Computed values

Task: estimate the r2SCAN with HSE06 band edges result for antisite Cu on the Cd sublattice (CuCd) in wurtzite-stannite copper cadmium germanium sulfide in Pmn21.
Answer: (0/-1) level relative to the valence band maximum 0.09 eV and (0/-1) level's depth below the conduction band minimum 1.58 eV

Task: estimate the r²SCAN result for the (001) face of magnesium molybdenum sulfide (MgMo3S4) in P-1 (terminated by MgS over S, from the bulk band edges).
Answer: ionization energy 5.30 eV